Calculated properties

V$_{4}$Co$_{4}$Ni in I4/mmm by PBEsol -> enthalpy of formation -0.17 eV/atom
YIn6GaN8 in P-42m, Hg substituting for In (site 3 of 3), 1 in 12 by PET-OMat-S (machine-learned potential) -> substitution energy 2.83 eV
Hf$_{2}$TiN in Immm, (010) face, 4.1 Å film by r²SCAN -> WF 3.29 eV
Ti$_{2}$Mo$_{2}$AlC$_{3}$ in P3m1 by HSE06 -> density of states N(E) averaged over approximately E$_{F}$ ± 0.4 eV 0.302 states/eV per atom